Simulation summary

An O atom (bonded to 1 In and 2 Ga; 2.65 Å from the defect) at an O vacancy holding one H (charge -1; as H on metal; the missing O was bonded to 1 In and 2 Ga; nearest metals Ga at 1.8 Å, In at 2.4 Å, Ga at 2.8 Å, In at 3.4 Å and Ga at 3.5 Å) in a-InGaZnO (In:Ga:Zn = 3:2:1) was studied in LAK on r2SCAN geometries (remark: such values missed their lab check; a learned potential made the glass; it may ionize in a larger cell; metals trap two of the electrons, and in HSE06 such forms are almost never as stable as charge +1), where its quadrupole coupling C_Q of ¹⁷O equals 5.05 MHz.

Within DD-PBE0 on HSE06 geometries, Al on Ga's site next to Be on Ga's site in wurtzite GaN (P63mc) (charge 0, spin 1/2, about Cs symmetry, nucleus: Ga with 4 N at 1.94 to 1.95 Å, 4.36 Å from the atom with the most spin, mean of 2 alike) is found to have a quadrupole coupling eQVzz/h of ⁶⁹Ga of 2.11 MHz and a net spin on the atom (in its Voronoi cell) of 0.001 electrons.

Within RPBE//rev-vdW-DF2, the reaction CH3OH* → CH3* + OH* on Ru(0001) precovered with 1.3 dmbd per nm² (1.59 nm² cell, dmbd: 2,3-dimethylbutadiene) (remark: only an estimate, as no saddle converged) is found to have an activation barrier from the adsorbed reactant of 1.48 eV, a reverse activation barrier from the separately adsorbed products of 2.00 eV and an energy of the transition state relative to the gas-phase reactant of 1.50 eV.

The band of the bend of OH bonded to Ga (the higher in wavenumber of 2 such; one mode per cell) at the reacting site after the step O-GaMe2* + H2O → O-GaMe(OH)* + CH4 (earlier: GaMe3 binds at O-H and loses Me as CH4) on amorphous InGaZnO4 with 6.9 OH/nm² (supercell cross-section 1.2 nm²) was studied in rev-vdW-DF2 (remark: not checked against measurements; one small patch, and a learned potential made the glass; the product may have lower forms), where its infrared intensity (per cell, field normal to the surface) equals 0.0 km/mol.

the wet-etch step in which aqueous HF2⁻ breaks the Si-O bond of the SiO2 cluster model SiF3-OSi(OH)3 (1 extra explicit H2O, 1 M etchant, associative mechanism) was studied in B3LYP-D4/C-PCM (remark: this method missed its lab check; with so few waters the barrier may be far off), where its Gibbs energy rise at 25 °C (between the two points that set ωB97M-V's barrier) equals 39.7 kJ/mol.

Within rev-vdW-DF2, the fragmentation of adsorbed Al(C2H5)F2 into AlF2 and C2H5 adspecies on Al-terminated NiAl(100) (remark: this method missed its lab check) is found to have an activation barrier from the adsorbed reactant of 0.50 eV and an energy of the transition state relative to the gas-phase reactant of -2.06 eV.

An H atom (neighbours Ga at 1.56 Å (which has 2 O), Ga at 1.96 Å (4 O); nearest O at 2.30 and 2.50 Å) at an O vacancy with one H 2.5 Å away (charge 0; as H on metal; the missing O was bonded to 1 Ga and 2 Zn; the metals nearest to the vacant site are Ga at 1.6 Å, Zn at 1.7 Å, Zn at 2.3 Å, Ga at 3.2 Å and Ga at 3.4 Å) in non-crystalline Ga-Zn oxide of metal composition Ga:Zn = 1:1 was studied in r2SCAN meta-GGA (remark: not checked against measurements; a learned potential made the glass; this form is never the stable one in HSE06), where its isotropic ¹H hyperfine coupling equals 160 MHz, its principal ¹H hyperfine value (smallest in size) equals 158 MHz, its principal ¹H hyperfine value (middle in size) equals 160 MHz and its principal ¹H hyperfine value (largest in size) equals 163 MHz.

cubic ZnS (F-43m) with I on 6.25% of the S sites (1.6×10²¹ cm⁻³) (periodic array of neutral dopants, at the undoped r2SCAN lattice, no spin-orbit coupling) was studied in HSE06 on r2SCAN geometries (remark: not checked against measurements), where its shift on doping of the lowest level into which the conduction band edge splits equals -0.288 eV, its spectral weight of the lowest level into which the conduction band edge splits equals 67 %, its shift on doping of the second-lowest level into which the conduction band edge splits equals 0.540 eV and its spectral weight of the second-lowest level into which the conduction band edge splits equals 32 %.

The band of the bend of OH bonded to Si (the highest in wavenumber of 3 such; one mode per cell) at the reacting site before the step O-H* + SiMe3(NMe2) → O-SiMe2(NMe2)* + CH4 on amorphous SiO2 with 4.1 OH/nm² (supercell cross-section 1.5 nm²) was studied in DFT (PBEsol) (remark: not checked against measurements; one small patch, and a learned potential made the glass; rough, from few k-points), where its infrared intensity (per cell, summed over both in-plane directions) equals 200 km/mol.

Within DFT (PBEsol), a random distribution of F on the Rh sublattice of rhodium (Rh) (Fm-3m) (2.9 defects per 100 lattice sites) (remark: many defects may have changed form on relaxing) is found to have a shortest distance from F to the nearest F of 2.32 Å, a shortest distance from F to the nearest Rh of 2.13 Å and a shortest distance from Rh to the nearest Rh of 2.54 Å.

A S-vacancy complex (Vac_Si–S_Si) in silicon-I (minimum-energy configuration at every charge state) was studied in DD-r2SCAN, where its relaxation volume (charge -1, Fermi level at the valence band top) equals -18.1 Å³, its relaxation volume (charge -1, Fermi level at the conduction band bottom) equals -15.4 Å³, its slope of the formation energy with tensile biaxial strain in the (001) plane (charge -1, Fermi level at the valence band top, minimum over orientations) equals 113 meV/%, its slope of the formation energy with tensile biaxial strain in the (001) plane (charge -1, Fermi level at the valence band top, maximum over orientations) equals 198 meV/%, its slope of the formation energy with tensile strain under uniaxial stress along [110] (charge -1, Fermi level at the valence band top, minimum over orientations) equals 18 meV/% and its slope of the formation energy with tensile strain under uniaxial stress along [110] (charge -1, Fermi level at the valence band top, maximum over orientations) equals 167 meV/%.

Within DD-PBE0 on HSE06 geometries, the Ta–Sc complex (Ta_Hf–Sc_Hf) in HZO (HfZrO4) (Pc) (polar orthorhombic phase, Hf and Zr in alternate (001) planes, charge -1, spin 1/2, about C1 symmetry, nucleus: Ta with 7 O at 2.04 to 2.28 Å, part of the defect and with the most spin) is found to have a net spin on the atom (in its Voronoi cell) of 0.676 electrons.

A C atom (in C6H5CoO; bonded to H, 2 C and Co; one of 5 alike) of the adsorbed product of the step CoCp(CO)2 → Co(C5H5)(CO)* + CO* on clean Cu(100) (0.99 nm⁻² coverage) was studied in r2SCAN+rVV10 (remark: the product may have lower forms), where its bond length C-H equals 1.08 Å, its shortest bond length C-C equals 1.42 Å, its longest bond length C-C equals 1.43 Å, its bond length C-Co equals 2.04 Å and its height above the adsorbate-free surface's top heavy atom equals 3.9 Å.

Within LC-ωPBE-D3(BJ)/SMD//B3LYP-D4, the wet-etch step in which aqueous H2PO4⁻ breaks the Mo-O bond of the MoO3 cluster model MoO2(OH)-OMoO2OH (3 addl. explicit H2O, 1 M etchant, alt. path (not lowest found), ligand association at the metal first) (remark: this method missed its lab check; the vibrations don't confirm a saddle; the metal has fewer neighbors than in many solids, so may react far more easily than its film; the metal may hold too few waters; ωB97M-V's barriers on metals are below measured ones; forms with a further bridge, which can be much lower, were left out) is found to have a Gibbs energy barrier at 25 °C (largest rise from the reactants or any minimum reached first) of 33.2 kJ/mol.

Within binary-encounter-Bethe (BEB) theory on G0W0 levels//ωB97X-D3(BJ), gaseous SnCl2(NMe2) (name: dichloro(dimethylamido)tin) (remark: not checked against measurements) is found to have an electron-impact ionization rate coefficient (Maxwellian electrons, kT = 2 eV) of 7.2e-16 m³/s, an electron-impact ionization rate coefficient (Maxwellian electrons, kT = 3 eV) of 5.4e-15 m³/s, an electron-impact ionization rate coefficient (Maxwellian electrons, kT = 5 eV) of 3.2e-14 m³/s and an electron-impact ionization rate coefficient (Maxwellian electrons, kT = 10 eV) of 1.5e-13 m³/s.

the gas-phase reaction NbF5(NH3) → NbF5 + NH3 was studied in a collision-limit estimate on PBE0-D3(BJ) (remark: not checked against measurements), where its log10 of an upper bound on the high-pressure rate constant in s⁻¹ (200 °C) equals 4.8, its log10 of an upper bound on the high-pressure rate constant in s⁻¹ (300 °C) equals 6.9 and its log10 of an upper bound on the high-pressure rate constant in s⁻¹ (400 °C) equals 8.3.

An O atom (bonded to 1 In and 2 Ga; 3.09 Å from the defect) at an O vacancy holding one H (charge -1; as H on metal; the missing O was bonded to 2 In and 1 Ga; nearest metals In at 1.6 Å, Ga at 1.8 Å, In at 2.5 Å, Ga at 3.1 Å and Ga at 3.3 Å) in amorphous In-Ga oxide (In:Ga = 1:2) was studied in r2SCAN meta-GGA (remark: not checked against measurements; a learned potential made the glass; metals trap two of the electrons, and in HSE06 such forms are almost never as stable as charge +1; without the cell's charged background, about 0.2 eV higher per unit of positive charge; with the core hole its sign may differ), where its initial-state O 1s binding-energy shift (relative to its element's mean in the defect-free film) equals -0.44 eV and its initial-state O 1s binding-energy shift (relative to the same atom without the defect) equals -0.04 eV.

Ga-site Al near the a-Al2O3/a-InGaZnO4 interface (within a-InGaZnO4, 2.2 Å beyond interface 1, first shell of 5 O) was studied in HISS (remark: one site in one model; a metastable level in HSE06; includes a wider rearrangement of the stack; the same calculation in HSE06 missed its lab check), where its transition level above valence band of amorphous InGaZnO4 (+1/0) equals 1.39 eV.

the post-reaction complex of the ligand exchange CoCl2 + AlI3 → CoClI + AlClI2 in the gas phase (S = 3/2) was studied in ωB97M-V//ωB97X-D3(BJ) (remark: not checked against measurements), where its enthalpy at 298 K relative to the separated reactants equals -177.0 kJ/mol.

The H–Si complex (H_i–Si_Hf) in monoclinic hafnium oxide (P21/c) (net magnetization 0 μB (q = +1), 1 μB (q = 0)) was studied in HSE06 hybrid DFT (remark: one charge is never the lowest (negative U); one vibration describes it poorly; from an extrapolated curve; such values missed their lab check), where its Huang Rhys factor (charge 0, from the geometry of charge +1) equals 70.

substitutional La on the Ta site in amorphous TaB2 (arithmetic mean over sites) was studied in RPBE on r2SCAN geometries (remark: not checked against measurements; a learned potential made the glass), where its substitution energy (against bulk La and bulk Ta) equals 2.77 eV.

Within HISS, a regular Si–O bond near the SiO2/GaN interface on the polar faces (1.3 Å into the amorphous SiO2 from interface 1, the Ga face, (0001), of GaN against SiO2, total charge 0, reaction: Si-O + NH3 → Si-NH2 + H-O) (remark: one path at one site in one model; the molecule starts bonded to another atom; not checked against measurements) is found to have an energy of the initial state relative to the neutral site alone and NH3 in the gas of -1.52 eV.

Within harmonic transition-state theory on RPBE//rev-vdW-DF2, the reaction IrO(MeCp)* → IrO* + (MeCp)* on Ir(100) (remark: an adsorbate's ring lies on the surface, and has nearly left its metal) is found to have a log10 of the forward rate constant in s⁻¹ (200 °C) of 10.4, a log10 of the forward rate constant in s⁻¹ (300 °C) of 10.8 and a log10 of the forward rate constant in s⁻¹ (400 °C) of 11.1.

The reaction Sn(OiPr)4* + 4 H* (on O) → Sn vacancy holding 4 H + Sn(OiPr)4(g) at a top Sn atom (originally bonded to 5 O) on bare rutile SnO2(110) (1.29 nm² cell) was studied in HSE06-D3(BJ)//r2SCAN+rVV10 (remark: not checked against measurements; a state may be metastable; sensitive to the slab's thickness), where its desorption energy of the etch product equals 3.64 eV.

The reaction Si-O + HBr → Si-Br + H-O of one molecule with one Si-O bond in amorphous SiOₓ with x = 1.75 (modelled as Si40O70) (at one 1.63 Å bond picked for a low transition state, with the attacked Si bonded to 3 O and 1 Si, and the leaving O to 2 Si at an angle of 129° to the bond) was studied in PBE0-D3(BJ) on r2SCAN+rVV10 geometries (remark: the glass is a bond-switching model), where its calculated gap of the cell at Γ (before the molecule comes) equals 6.54 eV, its calculated gap of the cell at Γ (with the molecule beside it, before it reacts) equals 6.53 eV and its calculated gap of the cell at Γ (in the product) equals 6.59 eV.

An O atom (bonded to 1 In and 2 Ga; 3.59 Å from the defect) at an O vacancy holding one H (charge -1; as H on metal; the missing O was bonded to 1 In and 2 Ga; nearest metals Ga at 1.8 Å, Ga at 2.0 Å, In at 2.5 Å, Zn at 3.3 Å and Ga at 3.4 Å) in a-InGaZnO (In:Ga:Zn = 1:4:1) was studied in r2SCAN meta-GGA (remark: such values missed their lab check; a learned potential made the glass; it may ionize in a larger cell; metals trap two of the electrons, and in HSE06 such forms are almost never as stable as charge +1), where its quadrupole coupling C_Q of ¹⁷O equals 5.31 MHz and its field-gradient asymmetry η equals 0.33.

Within r2SCAN+rVV10//rev-vdW-DF2, the loss of one H atom from adsorbed CH3C(CH)N to the Co/Si-terminated CoSi2(110) surface, leaving CH2C(CH)N* and H* (remark: not checked against measurements) is found to have a reaction energy (each species adsorbed separately) of -0.20 eV.

Within r2SCAN on HSE06 geometries, C on N's site next to Mg on Al's site in wurtzite AlN (P63mc) (charge +1, spin 1/2, about C1 symmetry, nucleus: N with 1 C at 1.59 Å and 3 Al at 1.83 to 1.99 Å, 1.59 Å from the atom with the most spin) (remark: this charge is never the stable one; in a test radical the isotropic part was over 25% off the all-electron value) is found to have an isotropic ¹⁴N hyperfine coupling a of 6.99 MHz and an axial ¹⁴N hyperfine coupling b (A∥ = a + 2b) of 4.91 MHz.

One Kr atom in glassy TiSi2O6 (at one cell's bottleneck, in a ring of 2 Ti, 4 Si and 6 O atoms, centred 1.86 Å from the nearest atom of the undisturbed glass, closest contact Kr to O 2.73 Å) was studied in transition-state theory on r2SCAN+rVV10 (remark: not checked against measurements; a learned potential made the glass; uncertain by an order of magnitude or more; a real film may be far more permeable), where its log10 of the permeability in mol/(m s Pa) (that cell's, dilute gas, 25 °C) equals -48.3, its log10 of the permeability in mol/(m s Pa) (that cell's, dilute gas, 200 °C) equals -35.8, its log10 of the permeability in mol/(m s Pa) (that cell's, dilute gas, 400 °C) equals -29.5 and its log10 of the permeability in mol/(m s Pa) (that cell's, dilute gas, 900 °C) equals -23.1.

gaseous c-C4H2F4 (name: 3,3,4,4-tetrafluorocyclobutene) was studied in binary-encounter-Bethe (BEB) theory on G0W0 levels//ωB97X-D3(BJ) (remark: not checked against measurements), where its total electron-impact ionization cross section at 12 eV equals 0.00184 Å², its total electron-impact ionization cross section at 15 eV equals 0.419 Å², its total electron-impact ionization cross section at 20 eV equals 2.01 Å², its total electron-impact ionization cross section at 30 eV equals 5.65 Å², its total electron-impact ionization cross section at 50 eV equals 9.61 Å² and its total electron-impact ionization cross section at 70 eV equals 11.2 Å².

InAs (F-43m) with B replacing 1.56% of the In atoms (2.8×10²⁰ cm⁻³) (ordered neutral dopants, r2SCAN+rVV10 lattice parameters of the pristine host, spin-orbit coupling neglected) was studied in TASK on r2SCAN geometries (remark: not checked against measurements), where its band velocity relative to the undoped band's (corrected for the array's band folding, conduction band, at the level that one electron per dopant would reach) equals 0.99, its spectral weight kept by the unfolded band (conduction band, at the level that one electron per dopant would reach) equals 92 %, its share of the band on B (conduction band, at the level that one electron per dopant would reach) equals 2.5 % and its share of the band on the replaced atom before doping (conduction band, at the level that one electron per dopant would reach) equals 0.9 %.

[Ba(C2H3O2)(OH)(H2O)4](aq) (roughly capped trigonal prismatic, singlet, ligand bound by 2 carboxyl O; ligand, in any protonation state: acetate) was studied in ωB97M-V/SMD//B3LYP-D4 with no outer waters, where its HOMO energy equals -10.031 eV, its LUMO energy (may be a diffuse state) equals 0.338 eV, its continuum solvation energy equals -167.9 kJ/mol and its dipole moment equals 13.77 D.